rock salt MgO, Bi atom occupying a Mg lattice site, charge +3 by r2SCAN → off-centre shift of bismuth relative to the lattice site 0.00 Å